DFT results

zinc-blende silicon carbide, vanadium dopant on a carbon site, charge +1, 2 unpaired electrons, V relaxed off the site, like an interstitial beside a vacancy
functional: PBEsol (partly with r2SCAN force constants) + T-matrix
remark: not checked against measurements; the defect's scattering is probably a little low; a charged defect's resonance can depend on the cell's size; leaves out scattering by the defect's spin or reorientation; sensitive to a small gap between the defect's levels
f_res,min from the phonon scattering phase shifts, sharp or broad resonance: 3.1 THz